Calculated properties

[r²SCAN+rVV10] Rb2MnSnSe2S2 in P-421m: net magnetic moment = 0.00 μB/atom
[r²SCAN] TiV12N3 in P-1, triclinic: net magnetic moment = 0.00 μB/atom
[r²SCAN] Sc4TiTaC5 in C2 (remark: the magnetic order is undecided): net magnetic moment = 0.09 μB/atom
[r²SCAN] Ni10Pd5In5N3 in P4/mmm, tetragonal: net magnetic moment = 0.00 μB/atom
[r²SCAN+rVV10] Ba3InAs3 in Pnma: net magnetic moment = 0.00 μB/atom
[PBEsol] Ba4CaGe2 in C2/c, monoclinic: net magnetic moment = 0.00 μB/atom
[r²SCAN+rVV10] LiMg3AlTeSe4 in R-3m, rhombohedral: net magnetic moment = 0.00 μB/atom
[r²SCAN] Zn2Mo3O8 in P6_3mc, hexagonal: net magnetic moment = 0.00 μB/atom
[r²SCAN] CaGdLuO4 in Pnma, orthorhombic: net magnetic moment = 0.00 μB/atom
[r²SCAN] BaSi2O5 in P3_121, trigonal: net magnetic moment = 0.00 μB/atom
[r²SCAN+rVV10] Si13Se2 in P-4m2, tetragonal: net magnetic moment = 0.00 μB/atom
[r²SCAN+U] BeMnHfO4 in Pnma, orthorhombic: net magnetic moment = 0.00 μB/atom